Simulation summary

With DFT-r2SCAN, we obtain for TiSiN2O [P2_1] (remark: doubtful) an electron effective mass of 4.09 electron masses.

With DFT-PBEsol, we obtain for ordered GaP0.2As0.8 [R3m] (under biaxial strain of +1% in the (0001) plane) an electron effective mass of 0.04 electron masses.

With MS2, we obtain for Li3Cl2Br [P-6m2] an electron effective mass of 0.50 electron masses.

Calculations on SnO [Pmn21] with DFT (LDA) yield an electron effective mass of 0.29 electron masses.